CsRbS<sub>2</sub> (space group Imm2) by HLE16 → calculated largest spacing between adjacent energy levels near the Fermi level 2.723 eV, calculated occupied-unoccupied gap 2.723 eV
Pd<sub>6</sub>CuAl<sub>2</sub> (space group Fmmm) by GGA-PBEsol → lowest optical phonon frequency at Γ (imaginary shown as negative) 98.19 cm^-1
Ag<sub>2</sub>BrCl<sub>3</sub> (space group Pm), freestanding sheet, 5-layer by rVV10 → N(E) within ~0.2 eV of E<sub>F</sub> 0.783 states/eV per atom
BaTeI (space group Immm), (010) surface, 9.7 Å film by SevenNet-0 (machine-learned potential) → E<sub>surf</sub> 0.09 J/m^2